r2SCAN meta-GGA predicts that Zn at the hcp Ru Σ7 (21-30)[0001] symmetric tilt GB (substituting for Ru 1.1 Å from the boundary plane, one solute atom per 0.61 nm²) (remark: this method missed its lab check) has an E_seg vs. substitutional solute in bulk Ru (E_seg < 0: segregation favored) of -0.40 eV.